rev-vdW-DF2 predicts that SiH2Cl adsorbed on Ni/Si-terminated NiSi(111) precovered with 1.7 CH2CHCH2 per nm² (1.16 nm² cell) has a shortest Si(adsorbate)–Si(surface) bond length of 2.35 Å, a longest intra-adsorbate Si-H bond length of 1.50 Å and a r(Si–Cl) within the adsorbate of 2.10 Å.
rev-vdW-DF2 gives SiH3SiH2 adsorbed on the Si-terminated (111) face of C54-type TiSi2 after preadsorption of 8.8 Br atoms per nm² (A = 1.36 nm²) (remark: the surface itself rearranges; the layer rearranges into a higher form than its reference, and a lower one may exist; an adsorbed state may be short-lived; the layer has a lower arrangement that the search missed; the search may have missed a lower arrangement of the layer; may include a further rebuilding of the surface; the layer is metastable) a shortest Si(adsorbate)–Si(surface) bond length of 2.38 Å, a shortest Si–Ti bond length between adsorbate and surface of 3.06 Å, a shortest H–Ti bond length between adsorbate and surface of 1.98 Å, a longest intra-adsorbate Si-H bond length of 1.57 Å and a d(Si–Si) in the adsorbate of 2.37 Å.
rev-vdW-DF2 predicts that SiH2F/t-MoSi2(112) (Si-terminated) has a shortest Si(adsorbate)–Si(surface) bond length of 2.34 Å, a r(F–Si) within the adsorbate of 1.62 Å and a r(Si–H) within the adsorbate of 1.50 Å.